Computed values

PBE+D3(BJ) gives a sheet of VOBr in Pmmn (1 layer) a WF of 4.9 eV. PW91 predicts that the (10-10) surface of AuFeTe2 in P-3m1 (10.7 Å film) (remark: doubtful) has a WF of 4.6 eV. PBEsol gives a sheet of SnCuO2 in P4mm (1 layer) a WF of 5.1 eV. r²SCAN+rVV10 gives the (11-20) face of RhCo in P-6m2 (8.0 Å thick film) a WF of 4.5 eV. PBE gives the (001) surface of Ni in Fm-3m (5.3 Å film) a WF of 4.9 eV. Measurements on it find a work function of 5.22 eV ((001) face). r2SCAN gives a neutral vacancy on the Hf sublattice in a sheet of HfTe<sub>3</sub> (32 atoms/cell) (remark: doubtful) a WF of 5.1 eV. PBEsol predicts that a film, in (111) orientation, of ScIn<sub>3</sub> (t ≈ 13 Å, outermost In atoms replaced with Mg) has a WF of 3.8 eV. LDA gives a (100) film of PtGe2 (about 12 Å thick, with Pb for the outermost Ge) a WF of 4.4 eV.